Simulation summary

[r²SCAN+rVV10] Rb6(O2)Br4 (C2/c, #15): computed minimum direct energy gap = 2.07 eV